First-principles data

[GGA-PBEsol] zirconium silicate [P2₁2₁2]: formation enthalpy = -2.98 eV/atom [expt.: ZrSiO4 (zircon, I41/amd): formation enthalpy -2033.4 kJ/mol]
[WC] Ta4MoC5 [R-3m] (remark: doubtful: it includes the strain energy of another functional's geometry): formation enthalpy = -0.56 eV/atom
[RPBE] IrCuAl [F4̄3m]: atomic volume = 15.8 Å³ per atom
[r²SCAN+D3(BJ)] cadmium chloride [R3̄m], -1.5% equibiaxial strain in (0001) (remark: without LO-TO splitting): highest Γ-point phonon frequency = 238 cm-1
[GGA-PBEsol] ordered ScGa₀.₅Al₀.₅O₃ [Cm] (remark: doubtful): hole conductivity effective mass (directional harmonic mean) = 1.759 mₑ
[LDA] ordered InAs₀.₅Sb₀.₅ [P3m1]: atomic volume = 30.1 Å³ per atom
[SevenNet-0 (machine-learned potential)] Zn2SeTe [Pmn21]: bulk modulus B = 48 GPa
[GGA-PBEsol] In₆AsSb₅ [Pm]: avg. NN distance at the As site (4 neighbors) = 2.690 Å
[GGA-PBEsol] GeAs₂S₂Te₂ [Cm], under 6 GPa pressure: largest As–ligand distance in the first coordination shell = 2.942 Å, ΔV/V0 = -15.52 %
[HSE] LaAlTa2O8 [C2], +2% biaxial strain in the (100) plane, other dimensions held: calculated minimum direct band gap = 5.006 eV
[GGA-PBEsol] LaBiAl₂O₆ [P4₂/mcm], under 4 GPa pressure: hole conductivity effective mass (directional harmonic mean) = 0.964 mₑ
[GGA-PBEsol] ordered Hf₀.₅Zr₀.₅SnS₄, 2D sheet: electron affinity (EA) = 6.27 eV
[AM05] CuAl₅S₈ [F4̄3m]: atomic volume = 17.7 Å³ per atom
[HSE06@PBE] ordered La₄N₂S₁.₅Se₁.₅ [Pm]: calculated bandgap = 1.89 eV
[PET-MAD-S 1.6 (machine-learned potential)] ordered Cu₃Ta₀.₅Nb₀.₅Te₄ [P4̄2m], -1.6% equibiaxial strain in (110): atomic volume = 25.9 Å³ per atom
[vdW-DF] β′-AgZn [Pm-3m]: mean density of states in a window of roughly ±0.2 eV centred on EF = 0.260 states/eV per atom, avg. Fermi velocity vF = 13.97 10⁵ m/s